Computed values

rhombohedral CrF$_6$ (chromium fluoride) (R$\bar{3}$) (-0.75% biaxial strain in the (11-20) plane) was studied in r²SCAN+rVV10, where its energy relative to the unstrained cell equals 0.619 meV/atom and its mean in-plane stress, positive in tension equals -0.359 GPa.
Within PET-OMat-S (machine-learned potential), tetragonal intermetallic Ta$_2$CrCo (P4/mmm) is found to have an elastic constant C44 of 60.54 GPa, a Poisson's ratio (Hill average) of 0.346, a longitudinal speed of sound in a polycrystal of 4.773 km/s, a transverse speed of sound in a polycrystal of 2.316 km/s and an elastic Debye temperature of 317.4 K.
Within HSE06, tetragonal SrRuFeP$_2$ (strontium ruthenium iron phosphide) (I$\bar{4}$m2) is found to have a density of states within about 0.2 eV of the Fermi level of 0.268 states/eV per atom.
orthorhombic O$_2$Si (P2$_1$2$_1$2$_1$) (+1% biaxial strain in the (010) plane) was studied in r2SCAN, where its lattice constant a equals 6.999 Å, its lattice constant b equals 7.124 Å, its lattice constant c equals 7.067 Å, its density equals 2.265 g/cm³, its mean distance to the nearest neighbour equals 1.612 Å and its shortest distance from Si to its first shell of neighbours equals 1.612 Å. In the lab, unstrained O2Si (phase not stated) shows a density of 2.65 g/cm³ (crystalline).
Within HSE06, orthorhombic TaFeN$_4$ (tantalum iron nitride) (P2$_1$2$_1$2) is found to have a volume of 8.9 Å³/atom.
Fe3Se3S (R-3m) was studied in HSE06, where its theoretical band gap equals 0.00 eV.
Within PBEsol, hexagonal intermetallic WRu$_5$ (P$\bar{6}$2m) (on the lattice of WAu5) is found to have a density of states within about 0.2 eV of the Fermi level of 1.140 states/eV per atom.
Within SCAN, cubic intermetallic GaBi (Pm$\bar{3}$m) is found to have a volume of 24.8 Å³/atom.
orthorhombic HfZr$_2$TiN$_4$ (hafnium zirconium titanium nitride) (Fmmm) was studied in r2SCAN, where its formation energy equals -1.90 eV/atom.
Within PBEsol+DMFT, cubic CuAl$_2$O$_4$ (copper aluminum oxide) (Fd$\bar{3}$m) (-1% uniaxial strain along [111]) is found to have a largest lasting moment of a d shell in the paramagnet of 0.946 μB and a largest instantaneous moment of a d shell of 0.975 μB.
Within SOGGA, LaY2Fe9 (R-3m) is found to have a net magnetic moment of 1.30 μB/atom.
orthorhombic PbSe$_2$ (lead selenide) (Pbcn) was studied in r2SCAN, where its lattice constant a equals 5.352 Å, its lattice constant b equals 8.456 Å, its lattice constant c equals 8.271 Å, its density equals 6.479 g/cm³ and its mean distance to the nearest neighbour equals 2.620 Å.
orthorhombic intermetallic Nb$_2$WMo$_4$ (Fmm2) was studied in r2SCAN, where its density of states within about 0.2 eV of the Fermi level equals 0.523 states/eV per atom.
Within PBEsol, tetragonal NbMo$_2$CrN$_2$ (niobium molybdenum chromium nitride) (P4mm) (+2% biaxial strain in the (001) plane) is found to have a net magnetic moment of 0.32 μB/atom.
Within SevenNet-l3i5 (machine-learned potential), monoclinic Cu$_2$CdIn$_2$Se$_5$ (copper cadmium indium selenide) (Cm) (+0.8% biaxial strain in the (001) plane) is found to have an energy relative to the unstrained cell of 0.597 meV/atom and a mean in-plane stress, positive in tension of 0.454 GPa.
Within HSE06, monoclinic Al$_3$Ga$_4$In$_3$P$_4$Sb$_6$ (Cm) (at 3 GPa) is found to have a volume of 25.7 Å³/atom.